## Si(111), with one H on each top Si atom, etch step (*Si)SiHCl2 + HF(g) + H2O(g) → *SiH + H2O(g) + SiHCl2F(g) (HF breaking the last Si-Si back bond, with H2O as the proton's relay), 1.15 nm² cell
HSE06-D3(BJ)//r²SCAN+rVV10 with a CCSD(T) cluster correction results
remark: r2SCAN+rVV10 missed its lab check on barriers; a lower path may exist
energy barrier from the adsorbed reactants to the transition state: 2.35 eV
transition-state energy relative to the separated reactants: 1.68 eV
backward barrier from the surface-bound products: 3.17 eV

## Au(111) bearing 3.4 terrace Cl per nm², etch step *AuCl + *Cl → AuCl2(g) (the Au is an adatom, and takes Cl from the terrace), lateral cell area of 1.16 nm²
r²SCAN+rVV10 results
remark: not checked against measurements; the saddle may be that of another motion
activation energy barrier: 0.12 eV
backward barrier from the adsorbed product state: 0.67 eV

## amorphous Si3N4, surface groups: 4.3 NH2/nm² + 4.3 NH/nm², reaction N-H* + Ru(EtCp)2 → N-Ru(EtCp)* + EtCpH (Ru(EtCp)2 = bis(ethylcyclopentadienyl)ruthenium) at a full inhibitor layer of HCOOH (bound by HCOOH + NH2* → CHO2* + NH3; 4.3 per nm²), less one molecule per cell,, lateral cell area: 1.16 nm²
r²SCAN+rVV10 results
remark: not checked against measurements; an unconfirmed saddle; crowded by its periodic images; its edge-sharing tetrahedra may be unusually reactive; one patch of a glass that a learned potential made; the slab has a lower form
Ea from the adsorbed state: 2.98 eV

## otherwise H-covered Si(001)-2×1, reaction B2H6(g) → BH3* + BH3(g) (dissociative adsorption; one BH3 stays on the Ga atom) at the two atoms of one dimer (bare Si and bare Ga), 2.36 nm² cell
HSE06-D3(BJ)//r²SCAN+rVV10 with a CCSD(T) cluster correction results
remark: r2SCAN+rVV10 missed its lab check on barriers; the products lie above the transition state; the saddle covers only part of the step
activation barrier from the adsorbed state: 0.57 eV
transition-state energy relative to the separated reactants: 0.19 eV
Ea,overall incl. desorption (largest energy increase from any state to a later one): 0.76 eV

## SiO2(101) surface (α-cristobalite) bearing 4.9 OH/nm² as single silanols, reaction O-AlEt2* + H2O + H2O → O-AlEt(OH)* + C2H6 + H2O (co-reactant's ligand exchange; following O-H* + AlEt3 → O-AlEt2* + C2H6; the grafted Al is bonded to one O and one OH of the surface), 1.63 nm² slab cell
RPBE//r²SCAN+rVV10 results
remark: r2SCAN+rVV10 missed its lab check on barriers
activation barrier from the adsorbed state: 0.66 eV
transition-state energy relative to the separated reactants: -0.28 eV
backward barrier from the adsorbed products: 2.20 eV
Ea,overall incl. desorption (largest energy increase from any state to a later one): 0.66 eV

## amorphous InGaZnO4 slab with an areal density of 6.9 OH per nm², etch step *In + *OH + HF(g) + HF(g) → *In-F + HF(g) + H2O(g) (HF turning OH into H2O, with a second HF as the proton's relay, with its F going to In), lateral cell area of 1.16 nm²
ωB97M-V//r²SCAN+rVV10 results
remark: not checked against measurements; a higher saddle may lie on the way; one patch of a glass that a learned potential made; the saddle covers only a later part of the step; the surface is metastable, as it has a lower form
barrier height measured from the initial state of the reaction path: 0.05 eV
transition-state energy relative to the separated reactants: -1.57 eV
Ea,overall (largest rise from any state to a later one, incl. desorption): 1.25 eV

## bare TiN(100) slab, reaction [C4H9S]* + Mo(PhEt)2 → [C4H9S]Mo(PhEt)* + PhEt (Mo(PhEt)2 = bis(ethylbenzene)molybdenum) at a full inhibitor layer of butanethiol (bound by BuSH → C4H9S* + ½ H2; 5.6 per nm²), less one molecule per cell,, lateral cell area: 1.78 nm²
r²SCAN+rVV10 results
remark: not checked against measurements; from a constrained structure, not a true saddle; its electronic state is in doubt; the reference layer relaxed to a lower form
Ea from the adsorbed state: 3.45 eV

## (0001) surface of LaF3, ligand transfer F* + Hhfac → hfac* + HF, which hands hfac to a top La atom (originally bonded to 9 F), lateral cell area of 1.33 nm²
rev-vdW-DF2//r²SCAN+rVV10 results
remark: r2SCAN+rVV10 missed its lab check on barriers; the barrier may be largely the molecule's release from another site; the saddle may be that of another motion
intrinsic activation energy (relative to the adsorbed reactant): 0.78 eV
transition-state energy relative to the separated reactants: -0.12 eV
backward barrier from the adsorbed product state: 0.02 eV

## hydroxylated α-Al2O3(0001), with 15.3 bridging OH per nm², reaction O-H* + O-WF5* → (O)2WF4* + HF (later ligand exchange; following O-H* + WF6 → O-WF5* + HF; the grafted W is bonded to one O of the surface), 1.37 nm² cell
ωB97M-V//r²SCAN+rVV10 results
remark: r2SCAN+rVV10 missed its lab check on barriers
barrier height: 1.35 eV
backward barrier from the adsorbed products: 1.67 eV

## a-Si:H with C_H = 10 at.% (simulation cell: H12Si108), reaction Si-Si + H2 → Si-H + H-Si of one molecule with one Si-Si bond, via the lowest-energy TS located among the bonds studied
r²SCAN on r²SCAN+rVV10 geometries results
remark: barely checked against measurements; a learned potential made the glass; probably about 0.2 eV too low, to judge by coupled cluster on molecules
Ea (from the molecule's lowest state next to the bond): 0.63 eV

## hydroxylated monoclinic ZrO2(-111) with 4.5 bridging OH nm⁻², reaction O-H* + HfCp(OMe)3 → O-Hf(OMe)3* + CpH (HfCp(OMe)3 = (cyclopentadienyl)trimethoxohafnium), lateral cell area: 1.33 nm²
ωB97M-V//r²SCAN+rVV10 results
remark: r2SCAN+rVV10 missed its lab check on barriers; includes a rearrangement of the surface
Ea from the adsorbed state: 1.13 eV

## otherwise Cl-covered Ge(001)-2×1, reaction H* + H* → H2(g) (recombinative desorption) at the two atoms of one dimer (Ge-H and Ge-H), 2.56 nm² cell
rev-vdW-DF2//r²SCAN+rVV10 results
remark: r2SCAN+rVV10 missed its lab check on barriers
barrier height: 1.85 eV
backward barrier from the adsorbed products: 1.01 eV